{"formula": "ordered Hf0.5Zr0.5O2", "sg": "Cmmm", "case": "Au_Hf defect", "xc": "DFT-r2SCAN", "remark": "the spin is unsure", "Au local moment for q = -2 (PAW sphere) [μ_B]": 0.54}